Simulation summary

GGA-PBEsol gives a neutral V_{Sr} center (next to 6 Te) in Sr3SeTe2 (P-6m2, No. 187) (24-atom supercell, referenced to the pure elements) (remark: doubtful) a ΔE_f of 5.5 eV.
SCAN gives a neutral Sn vacancy (site 1 of 3) in SiSn (P3m1) (24-atom cell, Si-rich) (remark: doubtful: it includes the strain energy of another functional's geometry) a ΔE_f of 2.4 eV.
DFT-LDA predicts that a neutral V_{Ge} center (site 2 of 4) in Sn2Ge2SSe3 (Pm, No. 6) (32-atom supercell, referenced to the pure elements) has a ΔE_f of 1.4 eV.
PBE+D3(BJ) gives a neutral Si_{i} center in Zn2SnSiO6 (R3, No. 146) (40-atom supercell, referenced to the pure elements) (remark: doubtful: it includes the strain energy of another functional's geometry) a ΔE_f of 2.9 eV.
GGA-PBEsol predicts that a neutral Lu vacancy in Lu2CdSe4 (Fd-3m) (28-atom cell, from the pure elements) (remark: doubtful) has a ΔE_f of 7.9 eV.
GGA-PBEsol gives a neutral V_{O} center (next to 3 Mg and 1 Zn) in MgZnO2 (R3m, No. 160) (28-atom supercell, referenced to the pure elements) a ΔE_f of 5.3 eV.
GGA-PBEsol gives a neutral V_{As} center (next to 4 Ga) in GaAlAs2 (R3m, No. 160) (32-atom supercell, referenced to the pure elements) a ΔE_f of 3.0 eV.
GGA-PBEsol gives a neutral V_{Hf} center (site 2 of 2) in Hf2GeSiO8 (I-4, No. 82) (24-atom supercell, referenced to the pure elements) a ΔE_f of 17.5 eV.
GGA-PBE gives a neutral V_{C} center (next to 6 Hf) in HfTaAlC (P-3m1, No. 164) (32-atom supercell, referenced to the pure elements) a ΔE_f of 3.0 eV.
r2SCAN+D4 predicts that a neutral V_{Se} center in trigonal selenium (P3121, No. 152) (27-atom supercell, referenced to the pure elements) (remark: doubtful: it includes the strain energy of another functional's geometry) has a ΔE_f of 1.4 eV.
PET-OMat-S (machine-learned potential) predicts that a neutral V_{Fe} center (next to 4 B, 4 Co and 7 Fe) in Fe3CoB2 (Fmm2, No. 42) (36-atom supercell, referenced to the pure elements) has a ΔE_f of 1.9 eV.
r2SCAN meta-GGA gives a neutral Hf_{Ni} center in HfNi4As2 (P42/mnm, No. 136) (28-atom supercell, referenced to the pure elements) a ΔE_f of 0.3 eV.